Computed values

HISS gives Co2CuW (I4/mmm, tetragonal) (remark: doubtful: a missing or small moment may come from starting with too little spin, or none) a volume of 11.4 Å³/atom.
r2SCAN predicts that C2NbTa2W (Pm, monoclinic) has a volume of 13.5 Å³/atom.
r²SCAN+D3(BJ)-ATM gives Ca6ZrSe8 (Fm-3m) a volume of 26.8 Å³/atom.
r²SCAN+D3(BJ) gives Hf2S3Se3Ti (P1, triclinic) a volume of 22.8 Å³/atom.